With r2SCAN, we obtain for InGaZnO4 (R3m) with B on 11.1% of the In sites (1.4×10²¹ cm⁻³) (crystal with Ga and Zn in separate layers, periodic array of neutral dopants, at the undoped r2SCAN lattice, lowest competing form, site symmetry 1) (remark: not checked against measurements) an energy relative to the preferred form with site symmetry m of 0.17 eV, an interatomic distance from B averaged over its first nearest neighbors (1NN) of 2.285 Å, a smallest first-neighbour distance around boron of 1.390 Å, a d_max(B–NN) of 3.199 Å and a displacement of the B atom from its ideal lattice site of 1.12 Å.
With HSE06 ΔSCF on r2SCAN geometries, we obtain for the C–Sc complex (C_{O}–Sc_{Hf}) in HfZrO4 [Pc, no. 7] (polar orthorhombic phase, Hf and Zr in alternate (001) planes, charge +1, on the O site with 2 Hf at 2.04 to 2.13 Å and 1 Zr at 2.17 Å, atom: O with 1 C at 1.44 Å, 1 Sc at 2.14 Å and 2 Zr at 2.15 to 2.49 Å, 1.4 Å from the defect) (remark: such values missed their lab check; the ground state's spin is unsure) a ΔE_B(O 1s) relative to the same site in the perfect lattice of 1.73 eV and an O 1s XPS chemical shift vs. the mean of all oxygen sites in the defect-free crystal of 1.49 eV.
With HISS, we obtain for In on Hf's site next to interstitial H in monoclinic HfO2 [P21/c] (net spin 1 μB at charge -1 and 0 μB at charge -2, in a metastable form at charge -1) (remark: one charge is never the lowest (negative U); the pair isn't bound at some charges; this method missed its lab check) a (−/2−) double acceptor level above the valence band of 3.49 eV and a (−/2−) double acceptor level below the conduction band of 3.09 eV.
With r2SCAN+rVV10 on rev-vdW-DF2 geometries, we obtain for an ordered monolayer of the phosphonic acid C18H39O3P (R-PO(OH)2 → RPO3H* + ½ H2, R = octadecyl) on (111) face of bare platinum (remark: not checked against measurements; a small difference, which magnifies errors; at one density or more, includes a rearrangement of the surface) a reaction energy per additional molecule as coverage goes from 4.28 to 5.00 nm⁻² (negative if favourable) of -3.0 eV.
With ωB97M-V//ωB97X-D3(BJ), we obtain for the entrance-channel complex of the gas-phase HfI4 + SiH(CH3)3 → HfHI3 + SiI(CH3)3 exchange reaction (singlet) (remark: not checked against measurements) an enthalpy at 298 K with respect to the infinitely separated reactants of -35.1 kJ mol⁻¹.
Calculations on a freestanding 0.42 nm thick membrane with (110) surface orientation, made of PtAl2 [Fm-3m, no. 225] (2 atomic layers) with RPBE on rescaled r2SCAN geometries (remark: not checked against measurements) yield a formation energy per atom relative to the parent bulk crystal at 0 K of 0.659 eV atom⁻¹ and a (E − E_bulk)/A at 0 K (A the nominal surface area) of 1.25 J/m^2.
Calculations on the SiF3-CH2NH2 cluster (modelling a low-k film, as deposited or after a plasma) undergoing H3O⁺-assisted hydrolysis of its Si-C bond in water (3 further explicit waters, etchant at 1 mol/L, associative path) with ωB97M-V/SMD//B3LYP-D4 (remark: this method missed its lab check; the change with temperature is unreliable) yield a maximum Gibbs energy rise from the reactants or any on- or off-path minimum to a later transition state at 80 °C of 125.6 kJ mol⁻¹, a decadic logarithm of the Eyring–Polanyi rate per bond in s⁻¹ at 80 °C with etchant at 1 mol dm⁻³ of -5.7, a maximum Gibbs energy rise from the reactants or any on- or off-path minimum to a later transition state at 160 °C of 127.3 kJ mol⁻¹ and a decadic logarithm of the Eyring–Polanyi rate per bond in s⁻¹ at 160 °C with etchant at 1 mol dm⁻³ of -2.4.
Calculations on the band of the antisymmetric C-H stretch of CH3 bonded to Si (the 2nd highest in wavenumber of 3 such; 2 modes per cell) at the reacting site after the step SiMe3(NMe2) → SiMe3* + NMe2* on pristine GaN(10-10) (1.0 nm² cell) with PBEsol (remark: not checked against measurements; the product may have lower forms; rough, from few k-points) yield an IR intensity per cell summed over both in-plane directions of 11 km/mol.
With HSE06, we obtain for an N atom (bonded to 4 Ga at 1.86 to 2.01 Å; 3.2 Å from the defect's centre; 4.2 Å into the GaN from the interface at the Ga face (0001) of GaN) at an N vacancy (charge +3; 4.2 Å into the GaN from the interface at the Ga face (0001) of GaN) in a stack of fully strained Al0.25Ga0.75N on (0001) GaN (remark: one small model of the interface; the alloy is an ordered stand-in) a ground-state intrinsic atomic orbital (IAO) charge on the nitrogen atom of -0.84 e.
Calculations on an intact Hf–O bond close to the HfO2/InP(001) interface with In termination (3.0 Å into the amorphous HfO2 from interface 1, the upper cation-terminated (001) face of InP against HfO2, total charge 0, reaction: Hf-O + H2 → Hf-H + H-O) with HISS (remark: one path at one site in one model; the bonds that change differ from those named; may include a change elsewhere in the stack; not checked against measurements) yield an E_IS relative to neutral site + H2(g) of 0.43 eV, an energy at the top of the minimum-energy path relative to the unreacted neutral site and isolated H2 of 1.02 eV and an E_FS relative to neutral site + H2(g) of 0.26 eV.
Calculations on interstitial H in amorphous In-Ga-Zn-O with an In:Ga:Zn atomic ratio of 2:3:1 (174-atom sample no. 3, Fermi level at the conduction band minimum, against ½H2) with r2SCAN (remark: a learned potential made the glass; the activation energy is too high, to judge by measurements) yield a ΔE_f(min) + ΔE_m(long-range) for charge state +1 of 0.26 eV.
Calculations on C on Si's site near the interface of nitrided SiO2 on the polar faces of 4H-SiC (1.9 Å into the amorphous SiO2 from interface 2, the C face, (000-1), of 4H-SiC against nitrided SiO2, at a site bonded to 4 O) with HSE06 (remark: one site in one model; this method missed its lab check) yield an isotropic C-13 hyperfine coupling of the atom with the most spin at charge state +1 of 120.1 MHz.
Calculations on the band of the rock of SiH2 bonded to Ge and Si (mixed with the rock of SiH3 bonded to Si; one mode per cell) at the reacting site after the step Si2H6(g) → Si2H5* + H* (at two bonded surface atoms (bare Si and bare Ge)) on otherwise H-passivated (110) surface of Si (1.3 nm² cell) with r2SCAN+rVV10 (remark: not checked against measurements; the product may have lower forms; less sure, as it couples to atoms that were held) yield an IR intensity per cell with the field normal to the surface of 0.4 km/mol.
With r2SCAN on HSE06 geometries, we obtain for the Ga–Li complex (Ga_{Si}–Li_{i}) in α-quartz SiO2 (charge -1, spin 1/2, about C1 symmetry, nucleus: O with 1 Si at 1.58 Å, 1 Li at 1.80 Å and 1 Ga at 2.11 Å, 2.11 Å from the atom with the most spin) (remark: this charge is never the stable one) an eQV_zz/h at the ¹⁷O nucleus of -2.43 MHz and a N↑ − N↓ in the atom's Voronoi cell of 0.139 electrons.
With r2SCAN, we obtain for the vacancy–H complex (v_{Zn}–H_{i}) in ZnTe [F-43m, no. 216] (charge -1, C3v symmetry, local vibrational mode: the highest of 2, mainly a stretch of Te-H) a harmonic vibrational frequency of 2013 1/cm, a harmonic mode frequency ω (64-site supercell, Brillouin zone sampled at one point) of 2011 1/cm and a harmonic vibrational frequency of the deuterated defect (H → D) of 1429 1/cm.
With ωB97X-D3(BJ), we obtain for the transition state of the gas-phase insertion TiCpCl3 + SiF2 → Ti(SiClF2)CpCl2 (singlet path) an imaginary frequency magnitude of 118 1/cm and a net charge of the first reactant fragment from Hirshfeld population analysis of 0.14 e.